Simulation summary

Crystal	Space group	System	Method	Ionization potential [eV]
UPb2TeO8	P2_1/c	(0 0 1) facet, 7.9 Å film	LDA+U	6.2